DFT (r2SCAN) run on diffusion of the substitutional S–Al-vacancy pair along the Σ3 (112)[1-10] STGB of CsCl-type NiAl (remark: not checked against measurements; may depend on the cell's width; the defect's lowest form includes an antisite, and might come apart) finished: segregation energy from the same defect in bulk NiAl (negative if bound) = -0.67 eV
DFT (PBEsol) run on diffusion of the interstitial H along the coincidence interface of NiAl(110) with O-terminated α-quartz SiO2(0001), 15:8 lattice match, 30° rotation, strains of 2.9% and 0.8% in SiO2 (remark: the same calculation in r2SCAN missed its lab check; an idealized interface; some host atoms leave their sites in the lowest form) finished: segregation energy from the same defect in bulk NiAl (negative if bound) = -1.25 eV